Calculated properties

ZrS2(0001) (P-3m1)/Ag2BaS2(0001) (P-3m1) heterojunction
functional: r2SCAN+rVV10 with HSE06 band edges
valence band offset of the film with respect to the substrate: -1.17 eV
conduction band offset of the film with respect to the substrate: -1.48 eV